Calculated properties

r2SCAN+SOC gives SrCa4Mg (P4/mmm) (remark: doubtful: it includes the strain energy of another functional's geometry) a ΔEf of -0.02 eV atom⁻¹.